Computed values

hexagonal titanium diboride by HSEsol → lowest ω<sub>opt</sub>(Γ) (< 0 if imaginary) 548.0 cm^-1
hexagonal Ru<sub>2</sub>Ge (P-62m) by DFT (r2SCAN) → volume 14.3 Å³ per atom
Pt3SeS3Te2 (P3m1), -1.2% biaxial strain in the (0001) plane by r2SCAN+D3(BJ) (remark: without LO-TO splitting) → highest optical phonon frequency at Γ 319 cm^-1
InAl4P5 (R3m), +0.5% biaxial strain in the (0001) plane by DFT (r2SCAN) → strain perpendicular to the (0001) plane -0.256 %